When cubic perovskite KVF₃ is calculated with r2SCAN+U (remark: has imaginary modes), the wavenumber of the most imaginary phonon mode is -34 cm-1, the highest phonon frequency ω_max is 563 cm-1 and the frequency of the uppermost LO branch as q → 0 is 563 cm-1. We ran DFT (r2SCAN) on brannerite-type CuV₂O₆ (#12) (remark: has imaginary modes) and found that its wavenumber of the most imaginary phonon mode is -54 cm-1, its highest phonon frequency ω_max is 960 cm-1 and its frequency of the uppermost LO branch as q → 0 is 960 cm-1. We ran DFT (r2SCAN) on BaLa2GeN4 (Cmcm) (remark: has imaginary modes) and found that its wavenumber of the most imaginary phonon mode is -51 cm-1, its highest phonon frequency ω_max is 759 cm-1 and its frequency of the uppermost LO branch as q → 0 is 759 cm-1. We ran r2SCAN+rVV10 on Y₃Ag₃TiSe₈ (#166) (remark: has imaginary modes) and found that its wavenumber of the most imaginary phonon mode is -18 cm-1, its highest phonon frequency ω_max is 246 cm-1 and its frequency of the uppermost LO branch as q → 0 is 246 cm-1.